h-BN [P63/mmc], Be on B's site next to N on B's site, at the measured lattice, charge 0, spin 1/2, about Cs symmetry by r²SCAN on HSE06 geometries => net spin on all the B atoms 0.12 electrons, net spin on all the Be atoms 0.01 electrons, net spin on all the N atoms 0.87 electrons